Crystal & Space group & System & Method & Remark & Result \\
\hline
TiCu$_2$Ga & P4/mmm & - & RPA@r2SCAN & - & structural energy difference relative to the Fm$\bar{3}$m form 113.3 meV/atom \\
VW$_3$ & P4/mmm & - & HSEsol+SOC & doubtful: it includes the strain energy of another functional's geometry & structural energy difference relative to the Fm$\bar{3}$m form 13.08 meV/atom \\
SrHfF6 & Fm-3m & started as R-3 & r²SCAN & - & structural energy difference relative to the Fm$\bar{3}$m form 0.00 meV/atom \\
Sr2AuP & R-3m & - & PBEsol+D3(BJ) & - & structural energy difference relative to the Fm$\bar{3}$m form 123.3 meV/atom \\
zirconium monogermanide & F$\bar{4}$3m & - & r²SCAN & - & structural energy difference relative to the Fm$\bar{3}$m form 974.9 meV/atom \\
MgScAu2 & P4/mmm & - & rSCAN & doubtful: it includes the strain energy of another functional's geometry & structural energy difference relative to the Fm$\bar{3}$m form 28.06 meV/atom \\
Ba2AuP & R-3m & - & WC & doubtful: it includes the strain energy of another functional's geometry & structural energy difference relative to the Fm$\bar{3}$m form 63.82 meV/atom \\
Y2ZnAl & Amm2 & - & HSE06 & doubtful: it includes the strain energy of another functional's geometry & structural energy difference relative to the Fm$\bar{3}$m form 37.31 meV/atom \\
Sr$_2$AuAs & R3m & - & vdW-DF3-opt1 & - & structural energy difference relative to the Fm$\bar{3}$m form 132.3 meV/atom \\
rubidium oxide & R$\bar{3}$m & - & LDA & doubtful: it includes the strain energy of another functional's geometry & structural energy difference relative to the Fm$\bar{3}$m form 49.18 meV/atom \\
Cu$_3$Al & P6$_3$/mmc & - & vdW-DF3-opt2 & doubtful: it includes the strain energy of another functional's geometry & structural energy difference relative to the Fm$\bar{3}$m form -21.94 meV/atom \\
Mg2AuAg & P4/mmm & - & WC & doubtful: it includes the strain energy of another functional's geometry & structural energy difference relative to the Fm$\bar{3}$m form 12.52 meV/atom \\
Sr$_2$AuSb & Amm2 & - & LDA & - & structural energy difference relative to the Fm$\bar{3}$m form 38.27 meV/atom; isotropic shear modulus μ (Hill approximation) 23.84 GPa; aggregate Young's modulus Y (VRH) 61.67 GPa; Voigt-Reuss-Hill Poisson ratio ν$_{VRH}$ 0.293; polycrystalline longitudinal sound velocity 3.421 km/s; transverse elastic wave velocity in the polycrystal 1.850 km/s \\
Au2Si & Cmcm & - & WC & doubtful: it includes the strain energy of another functional's geometry & structural energy difference relative to the Fm$\bar{3}$m form 82.59 meV/atom \\
Li2O & P42/mnm & started as Pnnm & rigid-ion Morse (force field) & - & structural energy difference relative to the Fm$\bar{3}$m form 111.1 meV/atom \\